Calculations on ThP2C (R-3m) (constrained to the ThB2C lattice) with r²SCAN yield a lowest ω_opt(Γ) (< 0 if imaginary) of -492.4 cm⁻¹.
Calculations on Cr2OSCl2 (Pmm2) with HSEsol yield a calculated VBM–CBM gap of 2.32 eV.
With PBE, we obtain for Li3Bi (P63/mmc) a calculated VBM–CBM gap of 0.36 eV. In the lab, Li3Bi (Fm-3m) shows a band gap of 0.7 eV (thermal gap).
With HSE06, we obtain for CaLa2S4 (I-42d) a calculated VBM–CBM gap of 3.08 eV. When CaLa2S4 (Th3P4 type, I-43d) is measured, the band gap is 2.7 eV (powder).